Calculated properties

| compound | system | method | remark | result |
|---|---|---|---|---|
| β-Si3N4(0001) (NH2: 6.0 nm⁻², NH: 6.0 nm⁻²) | etch step (*N)2(*NH)Ti(NH2) + HF(g) + H2O(g) → (*N)2(*NH)TiF + H2O(g) + NH3(g) (HF replacing NH2, with H2O as the proton's relay; Ti in place of the reacting Si atom), 1.50 nm² slab model | RPBE//r2SCAN+rVV10 | r2SCAN+rVV10 missed its lab check on barriers | activation barrier (from the adsorbed state) -0.03 eV; transition-state energy (relative to the separated reactants) -0.76 eV; reverse barrier (from an intermediate) 0.55 eV; overall barrier (largest rise from any state to a later one, desorption included) 0.20 eV |
| (2×1)-reconstructed Si(100) carrying one F on every dimer atom | etch step (*Si)2(*SiF)Si• + COF2(g) → (*Si)2(*SiF)SiF + COF(g) (the dangling bond taking F from COF2), A = 1.18 nm² per surface cell | HSE06-D3(BJ)//r2SCAN+rVV10 | this method missed its lab check on barriers; semilocal DFT tends to lower or remove radicals' barriers | activation barrier (from the adsorbed state) 1.54 eV; transition-state energy (relative to the separated reactants) 1.18 eV; reverse barrier (from the adsorbed products) 1.72 eV; overall barrier (largest rise from any state to a later one, desorption included) 1.54 eV |
| unmodified (-111) face of monoclinic-phase HfO2 | etch step PF3(g) → F (on 1 Hf) + PF2 (on 2 Hf and 1 O) (PF3 breaking its P-F bond), A = 1.31 nm² per surface cell | r2SCAN+rVV10 | not checked against measurements; the path starts from an adduct; the saddle covers only a later part of the step | activation barrier (from the adsorbed state) 0.07 eV; transition-state energy (relative to the separated reactants) -1.42 eV; overall barrier (largest rise from any state to a later one) 0.07 eV |
| Si0.5Ge0.5(100)-(2×1), with one H on each dimer atom | reaction Si-H* + PCl3 → Si-Cl* + PHCl2, 1.22 nm² cell | r2SCAN+rVV10 | this method missed its lab check on barriers; one random arrangement of the alloy; the saddle covers only part of the step | activation barrier (from the adsorbed state) 1.28 eV; transition-state energy (relative to the separated reactants) 0.95 eV |
| single-silanol-terminated (101) surface of α-cristobalite SiO2 with a hydroxyl density of 4.9 nm⁻² | etch step (*NH)(*O)2SiF + HF(g) → (*NH)(*O)SiF2 + *OH (HF breaking the Si-O back bond; NH in place of one of the site's O neighbours), 1.63 nm² slab model | HSE06-D3(BJ)//r2SCAN+rVV10 with a ωB97M-V cluster correction | r2SCAN+rVV10 missed its lab check on barriers | activation barrier (from the adsorbed state) 1.57 eV; transition-state energy (relative to the separated reactants) 0.94 eV; reverse barrier 0.54 eV |
| bare Ru(0001) | reaction EtI → C2H4* + I* + H* (in which further bonds part too; EtI = iodoethane), 1.01 nm² cell | optB88-vdW//r2SCAN+rVV10 | r2SCAN+rVV10 missed its lab check on barriers; a lower path may exist; a structure isn't fully relaxed; its electronic state is in doubt | activation barrier (from the adsorbed state) 0.13 eV; transition-state energy (relative to the separated reactants) -1.24 eV |
| amorphous Si:H at 10 at.% H concentration (cell composition H12Si108) | reaction Si-Si + NH3 → Si-NH2 + H-Si of one molecule with one Si-Si bond, selected typical bond: 2.37 Å, target Si coordination: 4 Si, leaving Si coordination: 4 Si, angles to the bond at the leaving atom: 90°, 96°, 116° | r2SCAN+rVV10 | barely checked against measurements; a learned potential made the glass; other bonds change too; probably about 0.2 eV too low, to judge by coupled cluster on molecules; the highest of 2 saddles; includes the molecule's move from another atom, where it may react more easily | activation barrier (from the molecule's lowest state beside the bond) 0.80 eV |
| H/Ge(110) at a coverage of one H on every top-layer Ge atom | etch step (*Ge)(*GeH)2GeH + HF(g) → (*Ge)(*GeH)GeHF + *GeH2 (HF breaking the Ge-Ge chain bond), 1.36 nm² slab model | HSE06-D3(BJ)//r2SCAN+rVV10 with a ωB97M-V cluster correction | r2SCAN+rVV10 missed its lab check on barriers | activation barrier (from the adsorbed state) 2.12 eV; transition-state energy (relative to the separated reactants) 1.99 eV; reverse barrier 1.46 eV |
| amorphous Ta2O5 with 4.7 OH per nm² | reaction Ru(tmm)(CO)3 → Ru(tmm)(CO)2* + CO (Ru(tmm)(CO)3 = tricarbonyl(trimethylenemethane)ruthenium), 1.27 nm² cell | ωB97M-V//r2SCAN+rVV10 | r2SCAN+rVV10 missed its lab check on barriers; one patch of a glass that a learned potential made; the slab has a lower form | activation barrier (from the adsorbed state) 1.68 eV; transition-state energy (relative to the separated reactants) 0.64 eV |
| stepped 4H-SiC(0001) surface with bilayer steps, H-terminated except at the reaction site | reaction PH3(g) → PH2* + H* (dissociative adsorption) at two neighbouring atoms of a step's edge (bare C and bare C), lateral cell area of 2.62 nm² | RPBE//r2SCAN+rVV10 | r2SCAN+rVV10 missed its lab check on barriers; a spin crossing wasn't calculated | activation barrier (from the adsorbed state) 0.08 eV; transition-state energy (relative to the separated reactants) -0.71 eV; reverse barrier 2.05 eV |
| pristine MgO(100) | etch step CH2F2(g) → CH2F (on 1 Mg and 1 O) + F (on 1 Mg) (CH2F2 breaking its C-F bond), 1.41 nm² slab model | HSE06-D3(BJ)//r2SCAN+rVV10 | not checked against measurements | activation barrier (from the adsorbed state) 2.57 eV; transition-state energy (relative to the separated reactants) 2.20 eV; reverse barrier 2.79 eV; overall barrier (largest rise from any state to a later one) 2.57 eV |
| Cu2O(100) with 5.6 bridging OH per 100 Å² (model for the native oxide on copper) | reaction Mo(C6H6)2 → Mo(C6H6)* + C6H6, slab cell with a surface area of 1.43 nm² | HSE06-D3(BJ)//r2SCAN+rVV10 | r2SCAN+rVV10 missed its lab check on barriers; a higher saddle may lie on the way; a lower path may exist; an unconfirmed saddle; its electronic state is in doubt | activation barrier (from the adsorbed state) 1.81 eV |